Computed values

1. SiO2 on the polar faces of 4H-SiC, Si atom (bonded to 4 C at 1.84 to 1.88 Å; bonded to the added C; 5.8 Å into the 4H-SiC from the interface at the Si face (0001) of 4H-SiC) at interstitial C (charge +1; spin moment 1 μB; 6.8 Å into the 4H-SiC from the interface at the Si face (0001) of 4H-SiC) in a stack: HSE06 ΔSCF (remark: atoms' shifts narrowly missed their lab check; one small model of the interface; the mean of any spin-split line; the frozen core made Si's shifts 12% too large in test molecules) core-level Si 2p binding-energy shift (relative to the same atom without the defect) 0.53 eV
2. amorphous SiO2 on β-Ga2O3(-201), Si atom (bonded to 4 O at 1.57 to 1.79 Å; 3.3 Å from the defect's centre; 3.6 Å into the amorphous SiO2 from the interface) at an O vacancy (charge +2; 1.3 Å into the amorphous SiO2 from the interface) in a stack: r2SCAN ΔSCF on HSE06 geometries (remark: atoms' shifts narrowly missed their lab check; one small model of the interface; includes a wider rearrangement of the stack; atoms move off their sites; the frozen core made Si's shifts 12% too large in test molecules) core-level Si 2p binding-energy shift (relative to the mean line inside the amorphous SiO2 without the defect) 1.33 eV
3. HfO2 on Si(001), Si atom (bonded to 1 O at 1.68 Å and 2 Si at 2.41 Å; 2.2 Å from the defect's centre; 0.2 Å into the Si from the interface) at an O vacancy with added 2 H (charge +2; 1.4 Å into the amorphous HfO2 from the interface) in a stack: HSE06 ΔSCF (remark: atoms' shifts narrowly missed their lab check; one small model of the interface; the passivant doesn't stay bonded at the defect; the frozen core made Si's shifts 12% too large in test molecules) core-level Si 2p binding-energy shift (relative to the same atom without the defect) -0.48 eV
4. SiO2 on polar GaN surfaces, Si atom (bonded to 3 O at 1.62 to 1.64 Å and 1 Si at 2.37 Å; 1.4 Å from the defect's centre; 3.5 Å into the amorphous SiO2 from the interface at the Ga face (0001) of GaN) at an O vacancy (charge 0; 2.5 Å into the amorphous SiO2 from the interface at the Ga face (0001) of GaN) in a stack: PBEsol ΔSCF on HSE06 geometries (remark: atoms' shifts narrowly missed their lab check; one small model of the interface; the frozen core made Si's shifts 12% too large in test molecules) core-level Si 2p binding-energy shift (relative to the same atom without the defect) -0.72 eV, initial-state part of the Si 2p shift (relative to the same atom without the defect) -0.31 eV, final-state (screening) part of the Si 2p shift (relative to the same atom without the defect) -0.41 eV
5. SiO2 on Si(001) (model 3), Si atom (bonded to 3 Si at 2.35 to 2.46 Å; 2.4 Å from the defect's centre; 2.5 Å into the Si from the interface) at a Si vacancy with added 2 H (charge 0; 3.4 Å into the Si from the interface) in a stack: HSE06 ΔSCF (remark: atoms' shifts narrowly missed their lab check; one small model of the interface; the frozen core made Si's shifts 12% too large in test molecules) core-level Si 2p binding-energy shift (relative to the mean line inside the Si without the defect) 0.02 eV
6. simulation model 2 of a non-crystalline SiO2 layer over non-crystalline InGaZnO4, Si atom (bonded to 3 O at 1.60 to 1.63 Å and 1 N at 1.74 Å; bonded to the added N; 3.3 Å into the amorphous SiO2 from the interface) at an O vacancy with added N (charge +1; 1.6 Å into the amorphous SiO2 from the interface) in a stack: r2SCAN ΔSCF on HSE06 geometries (remark: atoms' shifts narrowly missed their lab check; one small model of the interface; the frozen core made Si's shifts 12% too large in test molecules) core-level Si 2p binding-energy shift (relative to the same atom without the defect) 1.04 eV
7. α-Al2O3, (N_{O}–Si_{Al}) defect complex, charge -2, atom: Si with 1 N at 1.69 Å and 2 O at 1.76 Å, part of the defect: r2SCAN ΔSCF (remark: such values missed their lab check; the frozen core may make Si's shifts 10 to 20% too large) core-level Si 2p binding-energy shift (relative to Si on Al's site at charge +1) -4.89 eV, initial-state part of the Si 2p shift (relative to Si on Al's site at charge +1) -4.68 eV, final-state (screening) part of the Si 2p shift (relative to Si on Al's site at charge +1) -0.21 eV
8. Si3N4 on polar GaN surfaces, Si atom (bonded to 3 N at 1.75 to 1.85 Å and 2 Si at 2.28 to 2.47 Å; 1.3 Å from the defect's centre; 4.7 Å into the amorphous Si3N4 from the interface at the N face (000-1) of GaN) at an N vacancy (charge -1; 5.3 Å into the amorphous Si3N4 from the interface at the N face (000-1) of GaN) in a stack: HSE06 ΔSCF (remark: atoms' shifts narrowly missed their lab check; one small model of the interface; the frozen core made Si's shifts 12% too large in test molecules) core-level Si 2p binding-energy shift (relative to the mean line inside the amorphous Si3N4 without the defect) -1.92 eV
9. a-Al2O3 on a-SiO2, Si atom (bonded to 3 O at 1.61 to 1.72 Å; 1.4 Å from the defect's centre; 6.5 Å into the amorphous SiO2 from the other interface) at an O vacancy (charge 0; 5.9 Å into the amorphous SiO2 from the interface) in a stack: HSE06 ΔSCF (remark: atoms' shifts narrowly missed their lab check; one small model of the interface; the frozen core made Si's shifts 12% too large in test molecules) core-level Si 2p binding-energy shift (relative to the same atom without the defect) -0.91 eV
10. diamond cubic Si (space group Fd-3m), Bi on Si's site next to Pt on Si's site, charge +1, atom: Si with 1 Pt at 2.34 Å and 3 Si at 2.35 to 2.38 Å, 2.3 Å from the defect: HSE06 ΔSCF on r2SCAN geometries (remark: such values missed their lab check; the ground state's spin is unsure; one k-point can split like atoms by about 0.3 eV; the frozen core may make Si's shifts 10 to 20% too large; less sure, as charge may have moved towards the hole) core-level Si 2p binding-energy shift (relative to the perfect crystal) 0.59 eV
11. HfO2 on Si(001) with an interfacial SiO2 layer, Si atom (bonded to 4 O at 1.60 to 1.63 Å; 3.9 Å from the defect's centre; 1.7 Å into the amorphous SiO2 from the SiO2/HfO2 interface nearest the channel's upper face) at interstitial O (charge 0; 1.1 Å into the amorphous SiO2 from the Si/SiO2 interface at the channel's upper face) in a stack: r2SCAN ΔSCF on HSE06 geometries (remark: atoms' shifts narrowly missed their lab check; one small model of the interface; atoms move off their sites; the frozen core made Si's shifts 12% too large in test molecules; includes this model's interface dipole) core-level Si 2p binding-energy shift (relative to the mean line inside the Si without the defect) 3.42 eV
12. 4H-SiC, vanadium atom occupying a silicon lattice site, 4H polytype, charge +1, on the Si site with 4 C at 1.89 to 1.90 Å, atom: Si with 4 C at 1.87 to 1.91 Å, 3.1 Å from the defect: HSE06 ΔSCF on r2SCAN geometries (remark: such values missed their lab check; the frozen core may make Si's shifts 10 to 20% too large) core-level Si 2p binding-energy shift (relative to the same site in the perfect crystal) 0.49 eV, core-level Si 2p binding-energy shift (relative to the mean over Si's sites in the perfect crystal) 0.48 eV